Computed values

Q: What does DFT-HSE06 give for BaSiS3 (space group C2/m) (on the lattice of BaSiSe3)?
A: The mean distance to the nearest neighbour is 2.338 Å and the mean distance from the S site to its first shell of neighbours is 2.138 Å.

Q: What does DFT-r2SCAN give for TiCr5Ga2 (space group P-4m2) (+3% strain along [100], no Poisson relaxation) (remark: doubtful)?
A: The mean distance to the nearest neighbour is 2.312 Å.

Task: estimate the DFT-PBEsol result for Ag2PdF3Br (space group Amm2) (on the lattice of K2PdF3Br).
Answer: mean distance to the nearest neighbour 2.128 Å and mean distance from the Ag site to its 6 nearest neighbours 2.797 Å

Task: estimate the DFT-r2SCAN result for WRuIr2O8 (space group Cmm2) (+3% strain along [100], no Poisson relaxation).
Answer: mean distance to the nearest neighbour 1.971 Å, shortest distance from Ru to its first shell of neighbours 1.971 Å and longest distance from Ru to its first shell of neighbours 2.067 Å